DFT results

With EAM (force field), we obtain for the (110) surface of FePtNi2 (Pmmm) (4.2 Å film) a surface formation energy of 2.22 J/m².